First-principles data

crystal	symmetry	system	method	full width at half-maximum (FWHM) of the defect-related PL band at 300 K [eV]	Huang–Rhys parameter S of the defect center
cinnabar (HgS)	-	antimony on the sulfur site (Sb_{S})	the study of a defect (r²SCAN+rVV10, along one configuration coordinate)	0.33	21.9
Pb₃TiO₅	P2₁	chromium on the titanium site (Cr_{Ti})	the study of a defect (r²SCAN, along one configuration coordinate)	0.62	11.0
ZnInGaO₄	R3m	mercury on the gallium site (Hg_{Ga})	the study of a defect (r²SCAN, along one configuration coordinate)	0.50	11.2
realgar (As4S4)	P21/c	Sn on As's site	the study of a defect (r²SCAN+rVV10, along one configuration coordinate)	0.23	9.3
Nb₂MoO₈	P1	antimony on the molybdenum site (Sb_{Mo})	the study of a defect (r²SCAN, along one configuration coordinate)	0.69	19.9
β-Si3N4	P63/m	Tl on Si's site	the study of a defect (r²SCAN, along one configuration coordinate)	0.63	9.0
M-fergusonite LuNbO₄	-	tin on the lutetium site (Sn_{Lu})	the study of a defect (r²SCAN, along one configuration coordinate)	0.58	14.0
CdInPS	R3m	vanadium on the indium site	the study of a defect (r²SCAN+rVV10, along one configuration coordinate)	0.28	6.8
Mg₄TeSe₂S	P4̄m2	silver on the magnesium site (Ag_{Mg})	the study of a defect (r²SCAN+rVV10, along one configuration coordinate)	0.29	7.6
LaV₃O₉	P2₁/m	titanium on the vanadium site (Ti_{V})	the study of a defect (r²SCAN, along one configuration coordinate)	0.58	16.3
ScAl3N4	Cm	Cd on Al's site	the study of a defect (r²SCAN, along one configuration coordinate)	0.44	5.7
W3MoSe8	P-6m2	Si on Se's site	the study of a defect (r²SCAN+rVV10, along one configuration coordinate)	0.27	7.6
InAl₃P₄	P4̄3m	tin on the phosphorus site (Sn_{P})	the study of a defect (r²SCAN, along one configuration coordinate)	0.30	9.0
β-Ga₂O₃	C2/m	cobalt on the gallium site (Co_{Ga})	the study of a defect (r²SCAN, along one configuration coordinate)	0.55	8.2
V₂O₅	C2/m	tin on the vanadium site (Sn_{V})	the study of a defect (r²SCAN+rVV10, along one configuration coordinate)	0.54	24.4
MgZnSn2As4	I-4	Rh on Sn's site	the study of a defect (r²SCAN+rVV10, along one configuration coordinate)	0.21	8.2